non-crystalline InGaZnO4 formed by cooling at 3 kelvin per picosecond, H atom (neighbours Ga at 1.53 Å (which has 3 O); nearest O at 2.48 and 2.49 Å) at an O vacancy holding one H (charge -1; as H on metal; the missing O was bonded to 3 Ga; nearest metals Ga at 1.9 Å, Ga at 2.4 Å, Ga at 2.5 Å, Ga at 2.7 Å and Zn at 3.4 Å) by r2SCAN (remark: such values missed their lab check, which had only other elements; a learned potential made the glass; it may ionize in a larger cell; metals trap two of the electrons, and in HSE06 such forms are almost never as stable as charge +1) -> ²H QCC (C_Q) 0.090 MHz, ηQ 0.04